First-principles data

optB88-vdW run on Bi2RuAlO6 in P4/mmm, #123, with the lattice vectors of Bi2RuFeO6 finished: density of states within about 0.2 eV of the Fermi level = 0.414 states/eV per atom
DFT (PBEsol) run on AlSb in Pmmn, #59, biaxially strained by -1.6% in the (100) plane finished: density of states within about 0.2 eV of the Fermi level = 0.462 states/eV per atom, mean Fermi velocity = 7.214 10⁵ m/s, energy relative to the unstrained cell = 3.555 meV/atom, mean in-plane stress, positive in tension = -1.585 GPa
DFT (PBEsol) run on Laves phase CsBi2 (remark: doubtful) finished: density of states within about 0.2 eV of the Fermi level = 0.706 states/eV per atom
SCAN run on Ta3Nb2C5 in C2/m, +2.4% biaxial strain in the (001) plane finished: density of states within about 0.2 eV of the Fermi level = 0.328 states/eV per atom
DFT (PBE) run on MoRu in P-6m2, -1.2% biaxial strain in the (0001) plane finished: density of states within about 0.2 eV of the Fermi level = 0.873 states/eV per atom, mean Fermi velocity = 5.276 10⁵ m/s, energy relative to the unstrained cell = 7.543 meV/atom, mean in-plane stress, positive in tension = -7.324 GPa
LAK run on ordered W0.5Mo0.5N in P-3m1, #164, ε_[1-100] = -4.5%, uniaxial finished: density of states within about 0.2 eV of the Fermi level = 0.444 states/eV per atom, mean Fermi velocity = 7.308 10⁵ m/s
r2SCAN meta-GGA run on Pt3Ge in C2/m, #12, P = 3 GPa (remark: doubtful) finished: density of states within about 0.2 eV of the Fermi level = 0.210 states/eV per atom
DFT (PBE) run on orthorhombic Cu2GeSe3 in Imm2, -1% biaxial strain in the (001) plane finished: density of states within about 0.2 eV of the Fermi level = 0.168 states/eV per atom, energy relative to the unstrained cell = 1.011 meV/atom, mean in-plane stress, positive in tension = -0.708 GPa
vdW-DF-cx run on Mg2HgSn2S5 in I4/mmm, #139 (remark: doubtful) finished: density of states within about 0.2 eV of the Fermi level = 0.182 states/eV per atom
DFT-LDA run on CoAg in P-6m2, #187, ε_[11-20] = -1.2%, uniaxial finished: density of states within about 0.2 eV of the Fermi level = 1.331 states/eV per atom, mean Fermi velocity = 2.600 10⁵ m/s, spin polarisation near the Fermi level = -76.28 %, largest spin moment on one atom = 1.627 μB, energy relative to the unstrained cell = 1.082 meV/atom, uniaxial stress, positive in tension = -2.297 GPa
DFT (PBE) run on CaLaTa2O6 in Fm-3m finished: density of states within about 0.2 eV of the Fermi level = 0.346 states/eV per atom
vdW-DF-cx run on NiAg2Cu4 in I4mm, #107, P = 12 GPa finished: density of states within about 0.2 eV of the Fermi level = 0.326 states/eV per atom
DFT (PBE) run on LaY2TiO6 in P3m1, #156 finished: density of states within about 0.2 eV of the Fermi level = 0.235 states/eV per atom, spin polarisation near the Fermi level = 99.99 %, largest spin moment on one atom = 0.685 μB
DFT (PBE) run on TiN, (110) plane strained biaxially by +3%, remaining dimensions unchanged finished: density of states within about 0.2 eV of the Fermi level = 0.461 states/eV per atom, mean Fermi velocity = 6.513 10⁵ m/s, energy relative to the unstrained cell = 33.90 meV/atom, mean in-plane stress, positive in tension = 17.49 GPa
DFT (PBEsol) run on Ni3GeSi in Cmcm, #63, shear strain of +3% between the [001] and [100] directions finished: density of states within about 0.2 eV of the Fermi level = 0.403 states/eV per atom, energy relative to the unstrained cell = 3.746 meV/atom, shear stress = 3.305 GPa
PBE+U run on alpha-MnS in Fm-3m (remark: not the ground state) finished: density of states within about 0.2 eV of the Fermi level = 0.064 states/eV per atom, spin polarisation near the Fermi level = 26.64 %, largest spin moment on one atom = 4.427 μB [measured: ordered moment 5 μB (α, for Mn, 4.2 K)]
r2SCAN meta-GGA run on CoAl in Pnma, #62 finished: density of states within about 0.2 eV of the Fermi level = 0.814 states/eV per atom, spin polarisation near the Fermi level = -61.12 %, largest spin moment on one atom = 0.980 μB
DFT (PBE) run on CrMnSe2 in P-3m1, at 2.5 GPa (remark: not the ground state) finished: density of states within about 0.2 eV of the Fermi level = 0.500 states/eV per atom, spin polarisation near the Fermi level = -6.44 %, largest spin moment on one atom = 3.797 μB
DFT (PBE) run on Ti3Ni3Al2 in Pm, #6, ε_[001] = -1%, uniaxial finished: density of states within about 0.2 eV of the Fermi level = 0.884 states/eV per atom
LDA (VWN) run on PdAg3Au2Sn2 in Pm, #6 finished: density of states within about 0.2 eV of the Fermi level = 0.302 states/eV per atom
DFT (PBE) run on ordered InP0.5As0.5 in R-3m, #166 finished: density of states within about 0.2 eV of the Fermi level = 0.560 states/eV per atom, mean Fermi velocity = 6.649 10⁵ m/s
DFT-LDA run on IrNiCu in P3m1, #156 finished: density of states within about 0.2 eV of the Fermi level = 1.254 states/eV per atom, mean Fermi velocity = 2.678 10⁵ m/s, spin polarisation near the Fermi level = -16.38 %, largest spin moment on one atom = 0.453 μB
LAK run on ordered Hf0.8Ti0.2C in Immm, #71 finished: density of states within about 0.2 eV of the Fermi level = 0.112 states/eV per atom
PBE+D3(BJ) run on BiVSe4 in P-6m2, #187, shear strain of +4.5% between the [11-20] and [0001] directions finished: density of states within about 0.2 eV of the Fermi level = 0.535 states/eV per atom, spin polarisation near the Fermi level = -9.67 %, largest spin moment on one atom = 0.985 μB, energy relative to the unstrained cell = -0.071 meV/atom, shear stress = -0.047 GPa